Calculated properties

| Formula | Space group | Method | Atomic volume [Å^3/atom] |
|---|---|---|---|
| Al1 Cu3 Pd4 | I4/mmm | r²SCAN | 13.3 |